Simulation summary

Q: What does DFT-LDA give for wz-AlN ((0001)-oriented film at +3% epitaxial strain, biaxial, uniform switching through the hexagonal layered (h-BN-type) phase) (remark: the same calculation in r2SCAN+rVV10 missed its lab check; real films switch at far lower fields)?
A: The theoretical intrinsic coercivity from the steepest slope of the polarization-reversal path, forward is 22.2 MV/cm and the backward intrinsic coercive field (maximum-slope estimate from the switching path) is 22.1 MV/cm.

Task: estimate the r2SCAN meta-GGA result for polar orthorhombic (Pca21) Hf0.5Zr0.5O2 with Sn on 12.5% of the cation sites (unstressed, one Hf14Zr14Sn4O64 SQS, uniform polarization inversion, SA-type oxygen displacement across the cation planes, Pbcm structure on the path) (remark: the same calculation in r2SCAN+rVV10 missed its lab check; real films switch at far lower fields).
Answer: theoretical intrinsic coercivity from the steepest slope of the polarization-reversal path, forward 15.4 MV/cm and backward intrinsic coercive field (maximum-slope estimate from the switching path) 15.5 MV/cm

Task: estimate the DFT-LDA result for wurtzite AlN containing 25 at.% ytterbium relative to total cations (zero pressure, single Al36Yb12N48 SQS realization, uniform (no nucleation or domain walls) switching through the layered hexagonal structure) (remark: the same calculation in r2SCAN+rVV10 missed its lab check; real films switch at far lower fields).
Answer: theoretical intrinsic coercivity from the steepest slope of the polarization-reversal path, forward 20.6 MV/cm and backward intrinsic coercive field (maximum-slope estimate from the switching path) 19.0 MV/cm

Q: What does DFT (PBEsol) give for polar orthorhombic (Pca21) Hf0.5Zr0.5O2 with Ga on 6.25% of the cation sites, Sc on 6.25% of the cation sites and compensating vacancies on 3.12% of the O sites (stress-free, one quasi-random Hf14Zr14Ga2Sc2O62 cell, uniform polarization reversal with the polar and spacer layers swapping roles) (remark: the same calculation in r2SCAN+rVV10 missed its lab check; a more distorted form of the stress-free polar phase is lower; real films switch at far lower fields)?
A: The theoretical intrinsic coercivity from the steepest slope of the polarization-reversal path, forward is 10.4 MV/cm and the backward intrinsic coercive field (maximum-slope estimate from the switching path) is 5.5 MV/cm.

Task: estimate the r2SCAN+rVV10 result for polar orthorhombic (Pca21) HfO2 with Ti on 18.8% of the cation sites (stress-free, one quasi-random Hf26Ti6O64 cell, uniform polarization reversal with the polar and spacer layers swapping roles) (remark: this method missed its lab check; real films switch at far lower fields).
Answer: theoretical intrinsic coercivity from the steepest slope of the polarization-reversal path, forward 9.8 MV/cm and backward intrinsic coercive field (maximum-slope estimate from the switching path) 12.8 MV/cm

Q: What does DFT (PBEsol) give for polar orthorhombic HfO2 (space group Pca2₁) (coherent (nucleation-free) switching with polar-spacer role reversal, (001) film, +3% biaxial strain) (remark: the same calculation in r2SCAN+rVV10 missed its lab check; real films switch at far lower fields)?
A: The theoretical intrinsic coercivity from the steepest slope of the polarization-reversal path, forward is 9.1 MV/cm and the backward intrinsic coercive field (maximum-slope estimate from the switching path) is 9.0 MV/cm.

Q: What does DFT (PBEsol) give for polar o-ZrO2 co-doped with cation-site Ga (12.5%) and anion-site F (6.25%) (unstressed, one Zr28Ga4O60F4 SQS, uniform polarization inversion, SA-type oxygen displacement across the cation planes, Pbcm structure on the path) (remark: the same calculation in r2SCAN+rVV10 missed its lab check; real films switch at far lower fields)?
A: The theoretical intrinsic coercivity from the steepest slope of the polarization-reversal path, forward is 12.0 MV/cm and the backward intrinsic coercive field (maximum-slope estimate from the switching path) is 11.9 MV/cm.

Q: What does DFT-LDA give for wurtzite AlN containing 16.7 at.% scandium relative to total cations ((0001)-oriented film at -2% epitaxial strain, biaxial, one Al40Sc8N48 special quasirandom structure, uniform switching through the hexagonal layered (h-BN-type) phase) (remark: the same calculation in r2SCAN+rVV10 missed its lab check; real films switch at far lower fields)?
A: The theoretical intrinsic coercivity from the steepest slope of the polarization-reversal path, forward is 37.7 MV/cm and the backward intrinsic coercive field (maximum-slope estimate from the switching path) is 37.8 MV/cm.

Q: What does DFT (PBEsol) give for polar orthorhombic (Pca21) HfO2 with Mg on 3.12% of the cation sites and compensating vacancies on 1.56% of the O sites ((001) film at 0% biaxial strain, one quasi-random Hf31MgO63 cell, uniform polarization reversal with the polar and spacer layers swapping roles) (remark: the same calculation in r2SCAN+rVV10 missed its lab check; real films switch at far lower fields)?
A: The theoretical intrinsic coercivity from the steepest slope of the polarization-reversal path, forward is 25.3 MV/cm and the backward intrinsic coercive field (maximum-slope estimate from the switching path) is 27.7 MV/cm.

Q: What does DFT-LDA give for yttrium-doped ZrO2 in the polar Pca2_1 phase, Y on 6.25% of cation sites with compensating V_O on 1.56% of O sites ((001) film with ε_xx = ε_yy = -1% in the film plane, one Zr30Y2O63 SQS supercell, homogeneous reversal via space group Pbcm, O atoms traversing the cation planes) (remark: the same calculation in r2SCAN+rVV10 missed its lab check; real films switch at far lower fields)?
A: The theoretical intrinsic coercivity from the steepest slope of the polarization-reversal path, forward is 17.3 MV/cm and the backward intrinsic coercive field (maximum-slope estimate from the switching path) is 16.4 MV/cm.

Q: What does r2SCAN+rVV10 give for 12.5% Ce-substituted polar orthorhombic HfO2 (Pca21) with layer-by-layer dopant filling of adjacent cation planes normal to a (crossing pathway (O through the cation planes, via Pbcm), uniform ferroelectric switching in a Hf28Ce4O64 supercell at zero stress) (remark: this method missed its lab check; real films switch at far lower fields)?
A: The theoretical intrinsic coercivity from the steepest slope of the polarization-reversal path, forward is 15.8 MV/cm and the backward intrinsic coercive field (maximum-slope estimate from the switching path) is 15.7 MV/cm.

Q: What does DFT (PBEsol) give for lead-doped HfO2 in the polar Pca2_1 phase, Pb on 6.25% of cation sites with compensating V_O on 3.12% of O sites (zero stress, single Hf30Pb2O62 SQS cell, homogeneous polarization switching with polar and spacer layers interchanged) (remark: the same calculation in r2SCAN+rVV10 missed its lab check; real films switch at far lower fields)?
A: The theoretical intrinsic coercivity from the steepest slope of the polarization-reversal path, forward is 12.2 MV/cm and the backward intrinsic coercive field (maximum-slope estimate from the switching path) is 5.3 MV/cm.